First-principles data

* Co3Al (space group P-6m2), (11-20) surface, 7.7 Å film: PBEsol average distance from each atom to its closest neighbor 2.364 Å, slab thickness d between the centres of the outermost atoms 6.969 Å, min. internuclear distance 2.305 Å
* SnCdK2S4 (space group I-4), (100)-oriented surface, thickness t = 18.1 Å: HSE06 average distance from each atom to its closest neighbor 2.605 Å, slab thickness d between the centres of the outermost atoms 16.85 Å, min. internuclear distance 2.313 Å
* MgScGa (space group Pnma), (001) surface, 12.4 Å film: r²SCAN average distance from each atom to its closest neighbor 2.765 Å, slab thickness d between the centres of the outermost atoms 11.60 Å, min. internuclear distance 2.671 Å
* CaSc2In3 (space group P4/mmm), (101) surface, 13.6 Å film: r²SCAN average distance from each atom to its closest neighbor 3.072 Å, slab thickness d between the centres of the outermost atoms 12.18 Å, min. internuclear distance 2.926 Å
* Zn6Se5Te (space group P31m), (10-10)-oriented surface, thickness t = 12.1 Å: HSE06 average distance from each atom to its closest neighbor 2.440 Å, slab thickness d between the centres of the outermost atoms 10.55 Å, min. internuclear distance 2.372 Å
* Cr2C (space group R-3m), (11-20)-oriented surface, thickness t = 4.1 Å: PBEsol average distance from each atom to its closest neighbor 1.882 Å, slab thickness d between the centres of the outermost atoms 3.033 Å, min. internuclear distance 1.854 Å
* Mg8SiSn3, (111)-oriented film, ~12 Å thick, outermost Mg replaced by Hg: PBEsol average distance from each atom to its closest neighbor 2.748 Å, geometric thickness (center to center of the outermost atoms) 8.543 Å, distance from a substituted site to the nearest host atom in the film 2.575 Å
* AuCuCs2I6 (space group I4/mmm), (100)-oriented surface, thickness t = 4.0 Å: HSE06 average distance from each atom to its closest neighbor 2.839 Å, slab thickness d between the centres of the outermost atoms 3.746 Å, min. internuclear distance 2.406 Å
* AlInZr2 (space group Pmmm), (110)-oriented surface, thickness t = 5.0 Å: r²SCAN average distance from each atom to its closest neighbor 2.978 Å, slab thickness d between the centres of the outermost atoms 2.787 Å, min. internuclear distance 2.924 Å
* TaYN2O (space group Pmc21), (110)-oriented surface, thickness t = 9.0 Å: HSE06 average distance from each atom to its closest neighbor 2.024 Å, slab thickness d between the centres of the outermost atoms 8.180 Å, min. internuclear distance 1.878 Å
* Hg2Cd3S4Te (space group Imm2), (010)-oriented surface, thickness t = 8.5 Å: HSE06 average distance from each atom to its closest neighbor 2.523 Å, slab thickness d between the centres of the outermost atoms 7.537 Å, min. internuclear distance 2.471 Å
* Ba2GeNAs (space group P21/m), (010)-oriented surface, thickness t = 10.4 Å: HSE06 average distance from each atom to its closest neighbor 2.354 Å, slab thickness d between the centres of the outermost atoms 9.042 Å, min. internuclear distance 1.738 Å
* MoTaS2Se2 (space group P2/m), 2D slab, 2-layer-thick film: r²SCAN+D3(BJ) average distance from each atom to its closest neighbor 2.465 Å, geometric thickness (center to center of the outermost atoms) 9.422 Å, average spacing between neighboring layers 6.139 Å
* Fe2P2O7, (010)-oriented film, ~12 Å thick, outermost Fe replaced by Sn: PBEsol average distance from each atom to its closest neighbor 1.641 Å, geometric thickness (center to center of the outermost atoms) 11.53 Å, distance from a substituted site to the nearest host atom in the film 2.233 Å
* Cd5S3Se2 (space group Immm), (100) surface, 7.7 Å film: r²SCAN average distance from each atom to its closest neighbor 2.571 Å, slab thickness d between the centres of the outermost atoms 6.307 Å, min. internuclear distance 2.536 Å
* rhombohedral NdOF, (11-20)-oriented surface, thickness t = 3.9 Å: PBEsol average distance from each atom to its closest neighbor 2.217 Å, slab thickness d between the centres of the outermost atoms 2.092 Å, min. internuclear distance 2.155 Å